Crystal & Functional & Remark & Result \\
\hline
ZnSe/SiGe (96.875% Ge) heterostructure, pseudomorphic on GaAs(110) & HSE06 + spin-orbit coupling & this method failed a lab check: barrier for electrons & CBM of the second layer relative to the first layer -0.0414 eV \\
SrTi0.75Ge0.25O3/KTa0.75Nb0.25O3 heterostructure, pseudomorphic on SrTiO3(001) & a dielectric-dependent hybrid + spin-orbit coupling & this method failed a lab check: barrier for electrons & CBM of the second layer relative to the first layer -0.372 eV \\
LaAlO3/La0.5Bi0.5AlO3 heterostructure, pseudomorphic on Sr0.5Pb0.5GeO3(001) & a dielectric-dependent hybrid + spin-orbit coupling & this method failed a lab check: barrier for electrons & CBM of the second layer relative to the first layer -0.928 eV \\
InAs/Al0.6875Ga0.3125As0.25Sb0.75 on InAs(001) & HSE06 + spin-orbit coupling & - & CBM of the second layer relative to the first layer 1.28 eV; VBM of the first layer relative to the second layer -0.257 eV; calculated E_g(first layer) 0.300 eV; calculated E_g(second layer) 1.32 eV \\